monoclinic HfTi<sub>3</sub>Si<sub>4</sub> (Pm) (strained +2.25% in shear between [100] and [010]) was studied in r2SCAN, where its DOS within ~0.4 eV of E<sub>F</sub> equals 0.351 states/eV per atom, its energy difference ΔE with respect to the unstrained lattice equals 3.695 meV/atom and its shearing stress (τ) equals 3.430 GPa.
monoclinic ZrNbO<sub>4</sub> (P2<sub>1</sub>/m) (P = 6 GPa) was studied in MS2 (remark: doubtful), where its DOS within ~0.4 eV of E<sub>F</sub> equals 0.555 states/eV per atom.
Within LDA (VWN), orthorhombic NbPt<sub>2</sub>Si<sub>3</sub> (Pmc2<sub>1</sub>) is found to have a DOS within ~0.4 eV of E<sub>F</sub> of 0.302 states/eV per atom.
Within PBEsol, orthorhombic HfTa<sub>2</sub>NbO<sub>8</sub> (Imm2) (uniaxial strain ∥ [010]: -3%) is found to have a DOS within ~0.4 eV of E<sub>F</sub> of 0.386 states/eV per atom, an energy difference ΔE with respect to the unstrained lattice of 12.67 meV/atom and a uniaxial stress (tension positive) of -11.20 GPa.
Within LDA, trigonal GeSi<sub>5</sub>C<sub>5</sub>Sn (P3m1) is found to have a DOS within ~0.4 eV of E<sub>F</sub> of 0.146 states/eV per atom.
Within PBE, monoclinic Co<sub>2</sub>Ni<sub>2</sub>SiGe (Pm) is found to have a DOS within ~0.4 eV of E<sub>F</sub> of 0.786 states/eV per atom.
Within rSCAN, GaVC2 (P3m1) is found to have a DOS within ~0.4 eV of E<sub>F</sub> of 0.306 states/eV per atom.
orthorhombic W<sub>3</sub>N<sub>8</sub> (Cmmm) (-0.5% equibiaxial strain in (100)) was studied in rev-vdW-DF2, where its DOS within ~0.4 eV of E<sub>F</sub> equals 0.737 states/eV per atom.